Simulation summary

crystal; symmetry; case; method; remark; result; lab value
NbPt₂SeTe₅; P3m1; -; r²SCAN; -; N(E) within ~0.2 eV of EF 0.512 states/eV per atom; -
HfCo₂PdSi₄; Pm; (010)-plane biaxial strain: -2.25%; r²SCAN; -; "N(E) within ~0.2 eV of EF 0.426 states/eV per atom; total energy per atom referenced to zero strain 10.25 meV atom⁻¹; mean in-plane stress (negative in compression) -4.774 GPa"; -
PtPdAu6; P4/mmm; -; GGA-PBE; -; N(E) within ~0.2 eV of EF 0.430 states/eV per atom; -
VMo₃P₄; Pmm2; +3% strain along [001], no Poisson relaxation; GGA-PBEsol; -; N(E) within ~0.2 eV of EF 0.583 states/eV per atom; -
NbMnB₂; Amm2; -; r²SCAN; -; "N(E) within ~0.2 eV of EF 0.290 states/eV per atom; average Fermi velocity 3.918 10⁵ m/s; DOS spin polarization near EF 20.27 %; largest atomic spin magnetic moment 2.451 μ_B"; -
orthorhombic platinum monogermanide; -; under +3.6% shear between [001] and [100]; GGA-PBE; -; "N(E) within ~0.2 eV of EF 0.257 states/eV per atom; total energy per atom referenced to zero strain 5.205 meV atom⁻¹; shear stress 2.742 GPa"; -
SrCaAl₂O₆; P4/mmm; +0.75% strain applied along the [001] axis; r²SCAN; -; N(E) within ~0.2 eV of EF 0.610 states/eV per atom; -
WMoN₂; P3̄m1; -1.5% strain applied along the [11̄00] axis; GGA-PBEsol; -; "N(E) within ~0.2 eV of EF 0.435 states/eV per atom; average Fermi velocity 7.436 10⁵ m/s; total energy per atom referenced to zero strain 3.823 meV atom⁻¹; tension-positive uniaxial stress -8.078 GPa"; -
Ag₄Pd; Ccce; constrained to the Ag₄In lattice; TPSS; -; N(E) within ~0.2 eV of EF 0.310 states/eV per atom; -
rock-salt titanium(III) nitride; Fm3̄m; under +1.5% shear between [001] and [110]; rev-vdW-DF2; -; "N(E) within ~0.2 eV of EF 0.418 states/eV per atom; average Fermi velocity 7.063 10⁵ m/s; total energy per atom referenced to zero strain 1.105 meV atom⁻¹; shear stress 2.497 GPa"; -
GaTaSe₄; Cmmm; -; r2SCAN+rVV10; -; N(E) within ~0.2 eV of EF 0.157 states/eV per atom; -
Ni₅AuSn₂; Amm2; -; PW91; -; N(E) within ~0.2 eV of EF 0.588 states/eV per atom; -
TaNbMo₂As₄; Pm; (001)-plane biaxial strain: -2.4%; GGA-PBE; -; "N(E) within ~0.2 eV of EF 0.578 states/eV per atom; total energy per atom referenced to zero strain 12.60 meV atom⁻¹; mean in-plane stress (negative in compression) -4.958 GPa"; -
Pt₂Ga; P6̄2m; -; rSCAN; -; N(E) within ~0.2 eV of EF 0.448 states/eV per atom; -
In₃Ga; Cmmm; at 3 GPa; DFT-LDA; -; N(E) within ~0.2 eV of EF 0.405 states/eV per atom; -
L12 Ni₃Fe; Pm3̄m; -; GGA-PBE; -; "N(E) within ~0.2 eV of EF 0.727 states/eV per atom; average Fermi velocity 3.348 10⁵ m/s; DOS spin polarization near EF -59.64 %; largest atomic spin magnetic moment 2.939 μ_B"; ordered moment = 3 μB (for Fe, ordered alloy, approximate value, neutron scattering)
PdAuSn₂; P3̄m1; -; r²SCAN; -; "N(E) within ~0.2 eV of EF 0.324 states/eV per atom; average Fermi velocity 10.19 10⁵ m/s"; -
Ca2TiMoO6; I4/m; -; GGA-PBE; -; "N(E) within ~0.2 eV of EF 0.387 states/eV per atom; DOS spin polarization near EF 12.58 %"; -
WAl₃N₄; P2/m; -; GGA-PBE; -; N(E) within ~0.2 eV of EF 0.266 states/eV per atom; -
Pb₅Si₂C₃; Cm; -; LAK; doubtful; N(E) within ~0.2 eV of EF 0.315 states/eV per atom; -
MoGe₃; Pm3̄n; -; SCAN; -; N(E) within ~0.2 eV of EF 0.484 states/eV per atom; -
HfZrV₂Si₄; Pmm2; -; r²SCAN; -; N(E) within ~0.2 eV of EF 0.433 states/eV per atom; -
TiMoN2; P-3m1; -; TPSS; doubtful: the k-mesh, or the interpolation on it, may be too coarse; N(E) within ~0.2 eV of EF 0.275 states/eV per atom; -
VWS₄; P6̄m2; at 1 GPa; optB88-vdW; -; "N(E) within ~0.2 eV of EF 0.312 states/eV per atom; DOS spin polarization near EF -39.64 %; largest atomic spin magnetic moment 0.709 μ_B"; -